According to r2SCAN with a full core hole, an O atom (neighbours Ga at 1.80 Å (which has 4 O), Ga at 1.84 Å (4 O), Zn at 2.03 Å (4 O)) in amorphous InGaZnO4 of low density (4.75 g/cm³) (defect-free, quenched sample 6, 1 eV broadening, energy scale calibrated to ZnO's measured peak) (remark: not checked against measurements; a learned potential made the glass) has a maximum cross section σ_max of the sole O K-edge absorption peak of 1.22 Mb.